Simulation summary

crystal & case & theory & remark & result \\
\hline
the aqueous equilibrium [Ce(C2H4NO2)(H2O)7]²⁺ ⇌ [Ce(C2H4NO2)(OH)(H2O)5]⁺ + H2O + H⁺ & ligand, in any protonation state: glycinate & ωB97M-V/SMD//B3LYP-D4 with 12 explicit outer waters & this method missed its lab check; the method's mean absolute error on like measurements is 1.6 log units & ionisation constant pKa at 25 °C 13.4; standard Gibbs free energy of reaction at 25 °C 76.6 kJ/mol \\
4H-SiC & nitrogen interstitial defect, net spin 1 μB at charge 0 and 0 μB at charge -1, in a metastable form at charge 0 & DD-r2SCAN & such values missed their lab check & vertical optical ionization energy, electron to the conduction band, initial charge state -1 2.66 eV; vertical emission energy for radiative hole capture at charge state -1 0.84 eV; vertical photoionization energy for hole emission from charge state 0 3.47 eV \\
m-HfO₂ & pair made of a scandium-on-hafnium substitution and a hydrogen interstitial defect, net spin 1 μB at charge -1 and 0 μB at charge -2 & r2SCAN + one-dimensional multiphonon theory with HSE06 coupling & one charge is never the lowest (negative U); the pair isn't bound at some charges; one vibration describes it poorly; such values missed their lab check badly, and real capture can be far faster & electron capture cross-section σn at 300 K via direct multiphonon emission, defect charge q = -1 before capture 7.4e-20 cm² \\
self-diffusion in the rhodium crystal lattice & - & r2SCAN & this method missed its lab check & Arrhenius activation energy for diffusion, including any point-defect formation term 3.70 eV \\